compound & symmetry & method & result \\
\hline
LaMg2Pd2Sn2 & R-3m & r2SCAN & bare Drude plasma energy 4.42 eV; minimum unscreened plasma energy over polarizations 3.77 eV; lowest plasmon frequency 13.07 eV; solar absorptance αs (opaque) 46 %; T_lum (film thickness 10 nm) 38 %; width of the energy range where the principal components of Re ε differ in sign 0.00 eV \\
hexagonal Ba₅Ga₅Ge & #187 & r2SCAN & V/N 30 Å³ per atom \\